Relaxed structures from a DFT study of Hf on In's site near the interface of amorphous HfO2 on amorphous In3GaZn2O8

They can include metastable forms and reference structures, such as a clean host or a free molecule. Learned potentials proposed many of the starting structures, and made any amorphous part.

A periodic cell (Ga10Hf41In29O160Zn20, net moment 1 μB), relaxed in r2SCAN:
260
Lattice="11 0 0 0 11 0 0 0 26.6804" pbc="T T T"
O 7.906 0.868 0.034
In 1.78 9.185 0.242
O 4.396 5.579 0.328
O 4.944 10.976 0.51
O 3.523 8.171 0.703
Hf 9.488 1.974 0.773
Ga 0.957 4.082 0.764
O 10.567 5.366 0.927
Zn 5.07 1.848 1.048
O 0.509 7.686 1.062
O 7.001 5.346 1.5
Zn 6.949 7.456 1.508
O 7.438 9.624 1.49
O 8.915 7.35 1.552
O 0.503 2.577 1.839
In 9.643 9.437 1.771
O 0.728 10.133 1.859
In 4.826 9.483 1.973
In 1.797 0.933 2.074
O 1.984 4.985 2.066
In 3.707 6.428 2.094
Zn 7.259 0.376 2.325
O 9.312 0.525 2.328
In 8.917 5.3 2.337
O 3.55 2.142 2.357
O 6.432 2.263 2.438
Ga 0.78 6.426 2.416
Zn 5.966 4.115 2.518
O 9.119 3.203 2.62
O 5.382 7.595 2.774
O 3.111 10.393 2.952
O 2.172 7.311 3.28
Zn 3.076 3.726 3.391
O 4.61 4.988 3.514
O 5.792 10.688 3.522
O 10.551 5.895 3.68
Zn 4.267 0.859 3.777
In 1.568 9.198 3.764
Zn 7.78 2.444 3.908
In 10.991 3.421 3.93
O 10.273 9.107 3.86
O 0.744 1.288 4.173
O 7.918 5.634 4.219
In 9.999 0.151 4.486
In 5.771 6.583 4.685
In 9.263 7.39 4.69
O 8.041 0.681 4.847
O 1.862 3.817 4.882
O 7.289 8.088 4.875
In 6.652 9.939 5.326
O 3.553 1.405 5.423
O 7.055 3.088 5.605
O 9.785 3.628 5.597
Ga 8.092 4.648 5.82
O 3.881 6.893 5.76
O 1.886 9.157 5.823
In 1.58 1.413 6.178
In 2.623 5.25 6.239
O 6.328 5.467 6.348
O 4.757 9.727 6.351
O 10.752 0.144 6.489
O 9.901 8.035 6.548
Ga 3.415 8.444 6.622
Ga 4.271 0.456 6.846
In 7.663 1.454 6.894
Zn 5.503 3.585 6.85
Zn 0.335 9.258 6.972
O 7.511 10.389 7.182
O 5.6 1.583 7.394
O 8.843 5.387 7.374
O 1.001 5.594 7.438
O 3.817 4.186 7.511
In 10.553 4.038 7.659
O 2.729 0.414 7.82
O 0.865 2.366 7.929
Ga 9.14 7.13 7.916
O 9.077 2.355 8.067
Zn 6.452 6.054 8.144
O 2.986 8.118 8.436
In 10.353 0.628 8.55
O 7.537 7.61 8.724
O 6.37 4.069 8.777
O 0.549 9.791 8.872
Zn 1.396 6.718 8.981
In 7.057 9.743 9.092
O 10.389 7.059 9.27
Zn 5.433 1.344 9.403
Zn 2.116 2.092 9.387
In 2.666 9.997 9.443
In 4.361 4.464 9.554
O 4.941 10.421 9.581
O 7.296 1.172 9.718
O 5.335 6.415 9.746
O 9.098 10.059 9.723
In 8.03 3.351 9.763
O 10.031 4.284 9.79
O 4.009 2.465 9.906
O 2.679 5.659 10.177
Ga 10.534 8.818 10.267
O 10.452 1.261 10.509
In 3.739 7.398 10.63
O 2.302 0.556 10.739
O 1.292 7.918 10.744
Ga 9.785 5.947 10.781
In 6.987 7.099 11.028
O 6.609 9.127 11.133
O 1.655 3.044 11.184
O 7.989 5.295 11.166
In 8.573 0.585 11.261
O 9.152 7.699 11.33
In 10.616 3.087 11.621
O 3.491 9.191 11.566
Ga 5.117 10.16 11.566
O 8.503 2.72 11.778
Zn 0.764 0.414 11.854
In 3.564 1.973 11.958
O 4.046 4.11 12.096
In 2.047 4.883 12.076
O 10.831 9.712 12.068
O 5.425 0.916 12.237
O 10.868 5.284 12.171
O 5.253 6.84 12.455
In 1.369 8.359 12.795
Zn 8.092 4.271 12.906
O 8.069 10.708 13.039
In 9.13 8.812 13.111
O 10.798 1.524 13.159
Ga 4.989 5.179 13.217
O 2.264 6.504 13.445
O 2.596 1.021 13.58
O 5.179 9.873 13.658
O 6.413 4.18 13.76
O 1.206 3.921 13.939
O 10.683 7.584 13.93
Zn 5.807 8.046 13.941
O 7.67 7.69 14.012
Hf 6.357 0.424 14.206
O 9.256 4.665 14.401
Hf 0.07 5.666 14.384
Zn 3.369 10.394 14.357
Zn 9.761 0.74 14.685
Hf 1.166 2.064 14.692
O 2.245 8.794 14.714
O 4.339 5.333 14.98
O 5.219 1.961 15.061
O 8.069 0.421 15.409
Hf 3.114 6.973 15.382
O 0.46 10.961 15.385
Zn 8.306 6.743 15.517
O 10.405 2.439 15.692
Hf 5.842 3.923 15.725
O 4.881 7.992 15.662
O 1.515 5.855 15.955
O 2.45 2.434 16.233
O 5.819 10.776 16.161
O 10.023 6.001 16.272
O 3.089 10.775 16.311
O 7.51 2.819 16.36
Hf 9.258 3.928 16.404
O 7 5.453 16.362
Hf 1.347 9.764 16.654
Hf 4.341 1.258 16.82
O 7.644 7.959 17.028
Hf 5.808 8.946 17.179
Hf 7.792 0.938 17.326
O 4.713 3.419 17.323
O 2.512 7.846 17.328
O 10.803 8.316 17.386
O 0.091 4.106 17.631
Hf 0.625 6.446 17.702
O 9.491 10.696 17.676
Hf 1.963 3.324 17.93
O 8.611 4.641 18.23
O 5.935 1.282 18.298
Hf 7.075 6.029 18.334
Hf 9.032 8.819 18.329
O 9.189 2.047 18.364
O 5.301 7.384 18.403
O 4.49 9.892 18.535
O 7.225 10.04 18.509
O 1.274 10.677 18.483
O 3.348 1.913 18.669
O 2.175 5.172 18.753
O 0.85 2.125 19.155
Hf 10.455 0.55 19.282
Hf 3.575 8.141 19.309
Hf 5.241 3.007 19.412
O 5.986 4.829 19.364
Hf 10.013 3.67 19.459
O 10.656 5.865 19.532
O 8.339 7.19 19.482
O 1.45 7.705 19.729
Hf 2.505 0.633 20.044
O 10.004 9.477 20.016
Hf 5.92 10.702 20.038
O 6.803 2.398 20.509
O 4.509 1.012 20.711
Hf 1.515 5.78 20.654
O 3.616 6.614 20.663
O 2.729 9.668 20.711
O 9.801 1.947 20.832
O 8.7 4.493 20.777
O 5.133 9.048 20.93
O 0.657 0.165 21.022
O 0.5 3.993 21.037
O 4.28 3.678 21.112
Hf 9.291 6.353 21.149
Hf 0.71 9.059 21.199
O 7.362 10.67 21.384
O 2.319 1.912 21.666
O 0.097 6.991 21.901
Hf 7.47 3.431 22.002
Hf 0.382 2.157 22.069
O 8.02 7.627 22.089
Hf 4.405 5.471 22.163
O 6.427 5.16 22.381
O 2.277 5.626 22.535
Hf 4.142 2.112 22.612
Hf 3.938 9.08 22.567
Hf 8.204 9.55 22.695
O 1.986 8.536 22.812
O 10.212 9.437 22.831
O 8.903 5.405 23.109
O 4.156 10.986 23.103
O 6.118 2.318 23.25
O 4.878 7.307 23.286
O 8.639 2.748 23.572
O 4.034 4.046 23.585
O 0.609 0.68 23.765
O 0.351 3.239 23.798
Hf 7.281 6.549 23.768
Hf 1.39 6.852 23.843
O 7.33 8.581 24.298
O 8.561 10.921 24.316
O 3.227 1.839 24.538
Hf 9.702 4.229 24.651
Hf 10.477 10.284 24.706
O 6.098 0.119 24.946
Hf 7.269 1.811 24.888
O 10.965 5.907 24.917
O 3.782 9.122 24.851
O 5.823 5.681 25.011
O 2.846 6.265 25.055
Hf 4.075 0.065 25.238
O 0.582 8.516 25.224
Hf 1.193 1.909 25.288
O 8.452 6.066 25.524
Hf 4.021 4.175 25.555
Hf 4.527 7.302 25.586
O 5.533 2.874 26.078
O 8.293 3.325 26.052
Hf 7.295 9.831 26.058
O 10.669 0.712 26.241
O 10.75 3.189 26.199
O 9.316 9.13 26.226
O 2.298 3.472 26.307
O 2.269 0.251 26.383
Zn 6.962 4.806 26.361
Hf 10.088 7.107 26.369
O 6.09 8.217 26.553

A periodic cell (Ga10Hf41In29O160Zn20, charge +1), relaxed in r2SCAN:
260
Lattice="11 0 0 0 11 0 0 0 26.6804" pbc="T T T"
O 7.907 0.884 0.048
In 1.771 9.197 0.236
O 4.394 5.615 0.344
O 4.968 0.005 0.52
O 3.51 8.197 0.718
Hf 9.486 1.987 0.781
Ga 0.955 4.106 0.772
O 10.566 5.392 0.946
Zn 5.093 1.877 1.06
O 0.477 7.728 1.082
O 7.013 5.348 1.496
Zn 6.934 7.445 1.504
O 7.425 9.65 1.512
O 8.896 7.367 1.565
In 9.624 9.453 1.767
O 0.529 2.595 1.866
O 0.708 10.171 1.851
In 1.837 0.95 1.982
In 4.84 9.5 1.965
O 1.984 5.03 2.051
In 3.693 6.465 2.106
Zn 7.243 0.408 2.336
O 9.302 0.544 2.342
O 3.569 2.158 2.371
O 6.459 2.298 2.448
In 8.919 5.312 2.354
Ga 0.764 6.45 2.421
Zn 5.964 4.14 2.518
O 9.141 3.218 2.637
O 5.377 7.614 2.782
O 3.104 10.416 2.912
O 2.148 7.349 3.28
Zn 3.076 3.758 3.355
O 4.615 5.012 3.509
O 5.766 10.72 3.527
O 10.526 5.957 3.687
In 1.53 9.244 3.696
Zn 4.215 0.855 3.811
Zn 7.787 2.486 3.931
In 0.014 3.381 3.945
O 10.24 9.134 3.854
O 0.728 1.268 4.205
O 7.904 5.641 4.234
In 9.961 0.169 4.474
In 5.762 6.599 4.688
In 9.243 7.409 4.681
O 1.86 3.915 4.811
O 8.011 0.704 4.851
O 7.28 8.115 4.853
In 6.626 9.957 5.312
O 3.501 1.369 5.467
O 7.045 3.112 5.631
O 9.776 3.613 5.576
O 3.836 6.927 5.683
O 1.842 9.31 5.744
Ga 8.088 4.663 5.84
In 1.544 1.199 6.215
In 2.609 5.276 6.223
O 4.737 9.732 6.316
O 6.327 5.519 6.369
O 10.662 0.087 6.485
Ga 3.347 8.488 6.524
O 9.898 7.982 6.55
Ga 4.258 0.439 6.891
In 7.637 1.454 6.91
Zn 5.501 3.608 6.876
Zn 0.321 9.214 6.972
O 7.476 10.387 7.171
O 5.577 1.595 7.392
O 8.861 5.338 7.394
O 3.825 4.253 7.505
O 1.003 5.552 7.454
In 10.577 3.991 7.648
O 2.729 0.326 7.878
O 0.854 2.283 7.91
Ga 9.152 7.074 7.93
O 9.073 2.35 8.054
Zn 6.353 6.086 8.178
O 2.833 8.116 8.257
In 10.31 0.604 8.551
O 7.538 7.576 8.727
O 6.338 4.102 8.793
O 0.495 9.792 8.848
Zn 1.466 6.741 8.965
In 7.033 9.705 9.076
O 10.416 7.041 9.277
Zn 5.423 1.336 9.411
Zn 2.13 1.963 9.353
In 2.636 9.822 9.512
In 4.311 4.48 9.564
O 4.98 10.401 9.57
O 7.291 1.215 9.694
In 8.015 3.368 9.748
O 9.055 10.049 9.715
O 10.039 4.26 9.782
O 5.271 6.45 9.821
O 3.989 2.459 9.882
O 2.642 5.67 10.232
Ga 10.513 8.819 10.25
O 10.429 1.223 10.509
O 2.311 0.477 10.733
O 1.335 8.047 10.705
Ga 9.8 5.925 10.773
In 7.009 7.086 11
In 3.754 7.219 11.101
In 8.529 0.578 11.249
O 1.653 2.983 11.187
O 8.003 5.279 11.161
O 6.655 9.119 11.157
O 9.167 7.681 11.325
In 10.604 3.053 11.583
O 3.552 9.181 11.582
Ga 5.156 10.151 11.551
Zn 0.761 0.408 11.845
O 8.494 2.71 11.764
In 3.561 1.937 11.932
O 4.056 4.098 12.086
In 2.028 4.811 12.111
O 10.802 9.716 12.075
O 5.435 0.906 12.227
O 10.866 5.258 12.176
O 5.39 6.786 12.537
In 1.341 8.37 12.79
Zn 8.057 4.235 12.898
O 8.075 10.724 13.049
In 9.128 8.814 13.1
O 10.815 1.533 13.156
O 2.58 6.614 13.2
Ga 4.989 5.122 13.26
O 2.606 1.021 13.58
O 5.204 9.873 13.68
O 6.404 4.115 13.795
O 10.708 7.526 13.88
O 1.223 3.952 13.966
Zn 5.864 8.065 13.987
O 7.718 7.722 14.074
Hf 6.362 0.432 14.222
Zn 3.377 10.389 14.343
O 9.194 4.626 14.418
Hf 10.973 5.613 14.384
Zn 9.763 0.746 14.671
Hf 1.174 2.055 14.698
O 2.234 8.791 14.691
O 4.322 5.313 15.002
O 5.202 1.946 15.091
Hf 3.138 7.002 15.349
O 8.077 0.437 15.416
O 0.47 10.972 15.389
Zn 8.286 6.735 15.568
O 10.415 2.45 15.681
O 4.894 7.992 15.679
Hf 5.826 3.909 15.765
O 1.483 5.938 15.851
O 2.447 2.413 16.247
O 5.846 10.777 16.189
O 9.997 5.974 16.276
O 3.102 10.748 16.303
O 7.489 2.812 16.393
Hf 9.243 3.897 16.437
O 6.968 5.454 16.392
Hf 1.35 9.764 16.665
Hf 4.34 1.23 16.846
O 7.642 7.956 17.06
Hf 5.814 8.95 17.208
Hf 7.791 0.926 17.337
O 2.516 7.845 17.312
O 4.684 3.414 17.353
O 10.802 8.306 17.385
O 0.115 4.119 17.622
Hf 0.639 6.437 17.671
O 9.491 10.695 17.688
Hf 1.988 3.321 17.94
O 8.614 4.649 18.248
O 5.939 1.28 18.323
O 9.214 2.067 18.334
Hf 9.042 8.816 18.347
Hf 7.067 6.031 18.361
O 5.301 7.391 18.427
O 4.488 9.906 18.545
O 7.229 10.038 18.534
O 1.279 10.681 18.488
O 3.352 1.897 18.685
O 2.18 5.193 18.732
O 0.862 2.136 19.162
Hf 10.465 0.563 19.279
Hf 3.576 8.151 19.324
Hf 5.24 3.002 19.434
O 5.985 4.824 19.386
Hf 10.029 3.685 19.462
O 10.665 5.88 19.528
O 8.335 7.196 19.504
O 1.462 7.725 19.738
O 10.01 9.484 20.027
Hf 2.507 0.642 20.069
Hf 5.922 10.712 20.055
O 6.81 2.406 20.525
Hf 1.52 5.797 20.647
O 4.513 1.027 20.733
O 3.617 6.615 20.666
O 2.729 9.682 20.731
O 9.809 1.96 20.816
O 8.717 4.502 20.791
O 5.125 9.057 20.942
O 0.653 0.179 21.031
O 0.511 4.005 21.04
O 4.28 3.687 21.131
Hf 9.295 6.366 21.155
Hf 0.71 9.07 21.209
O 7.357 10.683 21.407
O 2.318 1.922 21.689
O 0.1 7.006 21.904
Hf 7.47 3.455 22.008
Hf 0.378 2.172 22.072
O 8.024 7.638 22.108
Hf 4.401 5.485 22.178
O 6.425 5.183 22.394
O 2.272 5.641 22.54
Hf 4.144 2.13 22.631
Hf 3.931 9.102 22.581
Hf 8.196 9.558 22.71
O 1.981 8.553 22.83
O 10.204 9.453 22.847
O 4.162 0.004 23.123
O 8.9 5.417 23.122
O 6.127 2.342 23.272
O 4.859 7.331 23.304
O 8.665 2.755 23.551
O 4.031 4.062 23.604
O 0.61 0.694 23.778
O 0.359 3.257 23.81
Hf 7.281 6.563 23.784
Hf 1.387 6.863 23.845
O 7.324 8.597 24.322
O 8.556 10.953 24.325
O 3.222 1.852 24.556
Hf 9.703 4.247 24.652
Hf 10.474 10.303 24.713
Hf 7.31 1.8 24.865
O 10.961 5.927 24.931
O 3.76 9.149 24.879
O 6.098 0.137 24.953
O 5.818 5.709 25.024
O 2.837 6.283 25.07
O 0.572 8.54 25.236
Hf 4.081 0.088 25.253
Hf 1.189 1.942 25.287
O 8.447 6.073 25.54
Hf 4.015 4.206 25.575
Hf 4.518 7.322 25.593
O 8.298 3.325 26.034
O 5.53 2.926 26.114
Hf 7.281 9.852 26.08
O 10.751 3.215 26.22
O 9.304 9.153 26.239
O 10.673 0.736 26.252
O 2.3 3.482 26.33
O 2.279 0.286 26.436
Zn 6.943 4.781 26.36
Hf 10.072 7.122 26.379
O 6.066 8.251 26.584

A periodic cell (Ga10Hf41In29O160Zn20, charge +1), relaxed in HSE06:
260
Lattice="11 0 0 0 11 0 0 0 26.6804" pbc="T T T"
O 7.942 0.878 0.013
In 1.757 9.2 0.241
O 4.371 5.704 0.334
O 4.954 0.036 0.537
O 3.507 8.247 0.712
Hf 9.495 1.97 0.776
Ga 0.935 4.104 0.78
O 10.559 5.398 0.943
Zn 5.078 1.903 1.088
O 0.466 7.736 1.068
O 7.038 5.34 1.464
Zn 6.917 7.423 1.477
O 8.884 7.379 1.537
O 7.434 9.67 1.503
In 9.617 9.458 1.759
O 0.701 10.177 1.849
In 1.858 0.941 1.936
O 0.548 2.577 1.868
O 1.975 5.057 2.025
In 4.83 9.522 1.965
In 3.684 6.504 2.102
O 9.298 0.547 2.338
Zn 7.231 0.405 2.358
O 3.552 2.155 2.402
In 8.924 5.32 2.352
Ga 0.754 6.464 2.41
O 6.474 2.305 2.465
Zn 5.98 4.156 2.502
O 9.166 3.229 2.63
O 5.371 7.636 2.771
O 3.086 10.419 2.904
O 2.138 7.378 3.249
Zn 3.067 3.795 3.319
O 4.62 5.037 3.471
O 5.744 10.716 3.543
O 10.499 6.024 3.664
In 1.515 9.256 3.684
Zn 4.178 0.847 3.835
O 10.221 9.147 3.843
Zn 7.808 2.489 3.933
In 0.025 3.335 3.954
O 0.695 1.263 4.249
O 7.899 5.642 4.223
In 9.946 0.158 4.481
In 5.745 6.601 4.681
In 9.22 7.425 4.668
O 8.006 0.691 4.846
O 1.848 3.972 4.766
O 7.26 8.113 4.851
In 6.605 9.946 5.314
O 3.462 1.325 5.5
O 7.061 3.108 5.636
O 9.783 3.626 5.559
O 3.812 6.917 5.673
O 1.823 9.312 5.726
Ga 8.089 4.665 5.826
In 1.524 1.111 6.243
In 2.595 5.262 6.223
O 6.328 5.524 6.347
O 4.721 9.717 6.313
O 10.634 0.049 6.494
O 9.889 7.94 6.539
Ga 3.325 8.482 6.509
Ga 4.252 0.415 6.917
In 7.626 1.444 6.9
Zn 5.512 3.606 6.878
Zn 0.3 9.185 6.97
O 7.445 10.387 7.166
O 5.572 1.585 7.376
O 8.857 5.307 7.392
O 3.84 4.277 7.493
O 1.006 5.502 7.468
In 10.572 3.955 7.635
O 2.726 0.281 7.903
O 0.846 2.243 7.901
Ga 9.158 7.035 7.925
O 9.073 2.317 8.03
Zn 6.352 6.066 8.167
O 2.792 8.114 8.233
In 10.289 0.585 8.554
O 7.544 7.554 8.711
O 6.34 4.095 8.795
O 0.463 9.775 8.849
Zn 1.467 6.714 8.97
In 7.039 9.665 9.061
O 10.412 7.019 9.276
Zn 5.437 1.338 9.403
Zn 2.128 1.931 9.352
In 4.306 4.471 9.546
In 2.597 9.781 9.525
O 5.039 10.403 9.543
O 7.303 1.274 9.711
In 8.023 3.363 9.739
O 9.031 10.049 9.717
O 10.028 4.236 9.768
O 5.267 6.425 9.822
O 3.988 2.458 9.875
O 2.656 5.662 10.243
Ga 10.495 8.805 10.251
O 10.42 1.202 10.507
O 2.311 0.448 10.734
O 1.319 8.051 10.705
Ga 9.799 5.903 10.767
In 7.003 7.056 10.978
In 3.775 7.182 11.133
O 6.65 9.073 11.14
In 8.517 0.589 11.242
O 1.65 2.966 11.176
O 8.008 5.272 11.154
O 9.164 7.665 11.312
O 3.583 9.153 11.509
Ga 5.171 10.135 11.511
In 10.611 3.032 11.567
Zn 0.751 0.389 11.84
O 8.518 2.712 11.761
In 3.562 1.918 11.915
O 4.045 4.072 12.1
In 2.031 4.784 12.103
O 10.793 9.693 12.08
O 5.425 0.881 12.208
O 10.872 5.231 12.158
O 5.407 6.751 12.539
In 1.311 8.325 12.783
Zn 8.051 4.216 12.897
O 8.057 10.708 13.017
In 9.113 8.801 13.072
O 10.834 1.527 13.156
O 2.597 6.603 13.165
Ga 4.978 5.097 13.267
O 2.626 1.024 13.568
O 5.203 9.864 13.67
O 6.398 4.099 13.795
O 10.692 7.493 13.854
O 1.236 3.946 13.952
Zn 5.869 8.057 13.972
O 7.73 7.758 14.102
Hf 6.368 0.414 14.205
Zn 3.376 10.379 14.332
O 9.193 4.616 14.418
Hf 10.972 5.586 14.368
Zn 9.792 0.756 14.695
Hf 1.198 2.046 14.685
O 2.232 8.778 14.655
O 4.329 5.31 15.007
O 5.223 1.931 15.094
Hf 3.139 7.004 15.342
O 8.086 0.446 15.393
O 0.499 10.976 15.401
Zn 8.295 6.732 15.57
O 10.444 2.463 15.67
O 4.898 7.985 15.672
Hf 5.839 3.901 15.766
O 1.486 5.931 15.823
O 2.465 2.399 16.242
O 5.874 10.773 16.191
O 10.012 5.961 16.261
O 3.124 10.733 16.296
O 7.5 2.807 16.396
Hf 9.255 3.888 16.438
O 6.981 5.443 16.393
Hf 1.374 9.758 16.674
Hf 4.355 1.225 16.843
O 7.65 7.942 17.075
Hf 5.822 8.939 17.199
Hf 7.795 0.917 17.32
O 4.7 3.391 17.346
O 2.502 7.839 17.278
O 10.805 8.3 17.39
O 0.13 4.118 17.618
Hf 0.648 6.427 17.643
O 9.485 10.692 17.689
Hf 2.001 3.317 17.926
O 8.638 4.655 18.24
O 5.953 1.27 18.33
O 9.237 2.069 18.304
Hf 7.085 6.026 18.358
O 5.316 7.39 18.427
Hf 9.05 8.815 18.353
O 4.504 9.896 18.535
O 7.232 10.027 18.53
O 1.289 10.683 18.487
O 3.367 1.903 18.685
O 2.184 5.19 18.714
O 0.887 2.137 19.154
Hf 10.48 0.569 19.264
Hf 5.255 2.993 19.439
O 6 4.808 19.359
Hf 3.62 8.151 19.368
Hf 10.047 3.684 19.451
O 10.689 5.889 19.522
O 8.352 7.193 19.509
O 1.507 7.735 19.753
O 10.024 9.495 20.023
Hf 5.912 10.698 20.037
Hf 2.511 0.663 20.074
O 6.819 2.413 20.539
Hf 1.537 5.801 20.632
O 4.521 1.026 20.729
O 3.634 6.578 20.657
O 2.732 9.707 20.742
O 9.835 1.96 20.782
O 8.729 4.502 20.774
O 5.092 9.031 20.917
O 0.661 0.193 21.023
O 0.516 4.008 21.033
Hf 9.314 6.357 21.145
O 4.318 3.686 21.151
Hf 0.725 9.081 21.198
O 7.327 10.639 21.408
O 2.332 1.929 21.702
O 0.116 7.009 21.895
Hf 7.475 3.481 22.004
Hf 0.383 2.179 22.065
O 8.049 7.622 22.111
Hf 4.402 5.489 22.205
O 6.428 5.204 22.401
O 2.275 5.646 22.532
Hf 4.165 2.139 22.643
Hf 3.928 9.126 22.592
Hf 8.215 9.534 22.692
O 1.988 8.562 22.825
O 10.222 9.45 22.841
O 4.198 0.022 23.131
O 8.896 5.394 23.106
O 6.165 2.359 23.299
O 4.847 7.357 23.295
O 8.736 2.734 23.472
O 4.04 4.057 23.618
O 0.616 0.699 23.772
O 0.383 3.26 23.812
Hf 7.294 6.559 23.793
Hf 1.384 6.871 23.827
O 7.355 8.599 24.314
O 8.582 10.956 24.286
O 3.224 1.845 24.563
Hf 9.714 4.249 24.633
Hf 10.504 10.297 24.7
Hf 7.431 1.727 24.778
O 10.963 5.936 24.921
O 3.764 9.176 24.865
O 6.12 0.144 24.971
O 5.815 5.75 25.024
O 2.845 6.299 25.046
O 0.59 8.551 25.229
Hf 4.098 0.104 25.264
Hf 1.195 1.953 25.278
O 8.458 6.052 25.521
Hf 3.967 4.277 25.589
Hf 4.518 7.357 25.588
O 8.288 3.293 25.947
Hf 7.301 9.851 26.082
O 10.684 0.74 26.234
O 5.448 3.067 26.244
O 10.737 3.216 26.223
O 9.321 9.162 26.227
O 2.276 3.497 26.326
Zn 6.894 4.704 26.342
O 2.278 0.284 26.441
Hf 10.061 7.117 26.378
O 6.067 8.278 26.574
